Calculated properties

Y₇Mn₈SbTe₈O₄₈ in P-1, triclinic by HSE06 (remark: the magnetic order is undecided) → net magnetization 0.00 μB per atom
(011) Ca₃Mn₂O₇ surface in Cmc2₁, orthorhombic by r²SCAN+U+rVV10 (remark: from the mean of two unlike faces) → IE (semilocal DFT) 5.43 eV, depth of the conduction band minimum below the vacuum level in semilocal DFT 3.82 eV
(110) CsCl-type ScCo surface, spin-restricted by r2SCAN → work function Φ 3.92 eV
(031) SmTiCo₁₁ surface in Imm2, orthorhombic by r2SCAN → surface energy γ 2.28 J/m2
(0001) Rb₃LaSb₂O₆ surface in P-3m1, trigonal by r2SCAN (remark: may be polar) → surface energy γ 0.47 J/m2
BiAl₂Se₄ in P4/nnc, tetragonal by r²SCAN+rVV10 → theoretical density 5.09 g/cm3, decomposition energy ΔEd (compound minus competing phases) -40 meV per atom, cohesive energy of the solid 3.83 eV per atom
Mg₂TeSe in I-42d, tetragonal by r²SCAN+rVV10 → calculated bandgap 3.00 eV
ThCr2Si2-type SmCo₂Si₂ by r²SCAN, from the Fermi surface → mean free-carrier plasma frequency ωpl 4.07 eV